Calculated properties

| formula | space group | functional | computed band-gap energy [eV] |
|---|---|---|---|
| lithium hexafluorotitanate | Fm3̄m | vdW-DF2 | 4.55 |